DFT results

According to r2SCAN on r2SCAN+rVV10 geometries, a Cl atom (no bond to the surface; accepting 3 H bonds from O) of reacted SiMeCl3 (split into CH3Cl2Si (on O) and Cl (with no bond to the surface)) on amorphous Al2O3 with 7.2 OH per nm² (coverage 0.90 per nm²) (remark: one small patch, and a learned potential made the glass; the surface is metastable, as it has a lower form; other products may be lower) has a Bader effective charge of chlorine in the ground state of -0.74 e, a Bader charge on core-ionised Cl, counting the hole's positive charge of 0.04 e and a number of electrons gained by the adsorbate on core-hole formation from Bader analysis, which overestimates the charge transfer of 0.19. According to PBEsol, the Si atom adsorbed on the Si-terminated C40-NbSi2(10-11) surface (topmost atoms moved to the most favorable positions found, as-cut periodicity retained) (remark: the same calculation in r2SCAN missed its lab check on pure metals' adatoms; a lower path may exist; this form of the face wouldn't be stable in equilibrium) has an Em (⊥ [010]) of 0.79 eV.